| Crystal | Space group | Case | Method | N(E) within ~0.4 eV of E_F [states/eV per atom] |
|---|---|---|---|---|
| rhombohedral Co2PtAl4 | R-3m | 50% unlike-species pairs, R-3m ordering | DFT (LDA) | 0.472 |